DFT results

When Ba2CaSr (R3m) is calculated with DFT-r2SCAN, the heat of formation is 0.0 eV/atom.
We ran rVV10 on an ultrathin sheet of ReSe4W (Pmmn) (1 layer) and found that its heat of formation is -0.2 eV/atom.
We ran DFT-HSE06 on CuGaSr2 (R3m) (remark: doubtful: it includes the strain energy of another functional's geometry) and found that its heat of formation is -0.2 eV/atom.
We ran DFT-PBEsol on Au3Cu2 (C2/m) and found that its heat of formation is 0.0 eV/atom.
We ran SCAN on NaRhSe2 (R-3m) (remark: doubtful: it includes the strain energy of another functional's geometry) and found that its heat of formation is -0.8 eV/atom.
We ran r2SCAN+D3(BJ) on TaNi2S3 (P21/m) and found that its heat of formation is -0.8 eV/atom.
When Mg4Hf3ZrRh4Ga4 (P-43m) is calculated with MS0, the heat of formation is -0.6 eV/atom.
When Cu3BiS4 (Pmn21) is calculated with BEEF-vdW (remark: doubtful: it includes the strain energy of another functional's geometry), the heat of formation is -0.2 eV/atom.
We ran DFT-r2SCAN on K2Fe2AlGaH12 (C2) and found that its heat of formation is -0.2 eV/atom.
When calcium carbonate (P-1) is calculated with r2SCAN+rVV10, the heat of formation is -2.5 eV/atom. Experimentally, CaCO3 (R-3c) has a formation enthalpy of -1207.6 kJ/mol (298 K).
We ran OFR2 on InLaPdPt (R3m) (remark: doubtful: it includes the strain energy of another functional's geometry) and found that its heat of formation is -0.9 eV/atom.
When AgAl8Au4Pt3 (P1) is calculated with DFT-PBEsol (remark: doubtful: it relaxed to a cell whose proportions differ from the given one's by over 8%), the heat of formation is -0.6 eV/atom.